DFT results

Within r²SCAN, CuInSeS(1 1 0) [Cc, No. 9] (S termination above In, from the bulk band edges) is found to have a VBM depth below vacuum of 5.30 eV.

Va_Zn in AgZnVO4 [I-4, No. 82] (reservoirs: phases into which the host would decompose) was studied in r²SCAN with HSE06 band edges (remark: further charges may be stable), where its ΔE_f(q = -1) with the Fermi energy at the VBM equals 3.77 eV and its ΔE_f(q = -2) with the Fermi energy at the VBM equals 5.81 eV.

Within r²SCAN+rVV10, MgMnSb2S4Br2 [C2/m] is found to have an energy above the ground-state hull of 0.0 meV atom⁻¹, a cohesive energy E_c of 3.53 eV atom⁻¹, a density of 4.41 g cm⁻³ and a formation energy E_f calculated with spin–orbit coupling (SOC) of -0.909 eV atom⁻¹.

Within HSE06, Mg on Hf's site next to Si on Hf's site in HfZrO4 [Pc] (an ordered alloy) (remark: some electrons of Mg_Hf–Si_Hf(-4) may be the host's own; Mg_Hf–Si_Hf(-4) may not be converged) is found to have a net spin moment at charge -4 of 0 Bohr magnetons.

Within DD-RSH-CAM, H_i in MgZn7Se8 [F-43m, No. 216] is found to have a (1+/1-) level relative to the valence band maximum of 2.08 eV and a (1+/1-) level's depth below the conduction band minimum of 1.09 eV.

Within r²SCAN+rVV10 with HSE06 band edges, interstitial H in BiScS3 [P21/m] is found to have a (1+/1-) level relative to the valence band maximum of 1.48 eV and a (1+/1-) level's depth below the conduction band minimum of 0.33 eV.

Within r²SCAN, neutral V_Te in strontium copper tellurate [I4/m, No. 87] (Te-rich) is found to have a defect formation energy of 8.94 eV.

Ta on Sn's site next to Zn on Sn's site in rutile SnO2 [P42/mnm] was studied in r²SCAN, where its (1+/0) level relative to the valence band maximum equals -0.42 eV and its (0/1-) level relative to the valence band maximum equals 0.16 eV.